Compound  System  Theory  Shortest bond from adsorbate I to surface Co [Å]  Shortest bond from adsorbate I to surface Si [Å]
atomic I adsorbed on Co/Si-terminated CoSi(100) precovered with 4.3 PF3 per nm²  1.17 nm² cell  rev-vdW-DF2  2.58  2.72